Simulation summary

crystal & space group & system & theory & bond distance r_Si–O (bond with the largest elongation, ε$_{biaxial}$ = 12%) [Å] & bond distance r_Si–O (bond with the largest elongation, ε$_{biaxial}$ = 14%) [Å] & bond distance r_Si–O (bond with the largest elongation, ε$_{biaxial}$ = 16%) [Å] & bond distance r_Si–O (bond with the largest elongation, ε$_{biaxial}$ = 18%) [Å] & bond distance r_Si–O (bond with the largest elongation, ε$_{biaxial}$ = 20%) [Å] & bond distance r_Si–O (bond with the largest elongation, ε$_{biaxial}$ = 22%) [Å] \\
\hline
O$_2$Si & P3$_1$21, trigonal & α-quartz prototype, biaxial tensile loading, ε$_{xx}$ = ε$_{yy}$, σ$_{zz}$ = 0, z ⊥ (0001) & r2SCAN & 1.639 & 1.647 & 1.656 & 1.665 & 1.675 & 1.685 \\